Calculated properties

| formula | symmetry | method | computed smallest direct gap [eV] |
|---|---|---|---|
| Cs2HgO2 | I4/mmm | HSE06@PBE | 3.675 |